* InAlPAs in R3m: RPBE+D3 (remark: doubtful: it includes the strain energy of another functional's geometry) formation energy per atom -0.35 eV atom⁻¹
* LiAgTa2O6 in R32: LDA formation energy per atom -2.60 eV atom⁻¹
* alpha-quartz GeO₂ in P3₂21: LDA (remark: doubtful: it includes the strain energy of another functional's geometry) formation energy per atom -1.88 eV atom⁻¹; vs observed: formation enthalpy -131.7 kcal/mol (quartz type)
* P₄SeS₅ in Cm: r²SCAN+D4 formation energy per atom -0.07 eV atom⁻¹
* CuSn₄AuBi₄ in C2: PET-OMAD-S (machine-learned potential) formation energy per atom -0.01 eV atom⁻¹
* TiNbSi₄ in Amm2: PBE (remark: doubtful: it includes the strain energy of another functional's geometry) formation energy per atom -0.46 eV atom⁻¹
* GaAs: r2SCAN (remark: doubtful: it includes the strain energy of another functional's geometry) formation energy per atom -0.46 eV atom⁻¹; vs observed: formation enthalpy -71 kJ/mol (298 K)
* Hf₄Zr₂C₃N₃ in C2/m: r2SCAN (remark: doubtful: it includes the strain energy of another functional's geometry) formation energy per atom -1.43 eV atom⁻¹